First-principles data

crystal & case & functional & remark & IE of occupied level 6, numbered from the top with degenerate levels merged [eV] & IE of occupied level 7, numbered from the top with degenerate levels merged [eV] \\
\hline
gaseous BH3(OH2) & name: aquatrihydridoboron & G0W0@ωB97X-D3(BJ)//ωB97X-D3(BJ) & not checked against measurements & 21.2 & 34.9 \\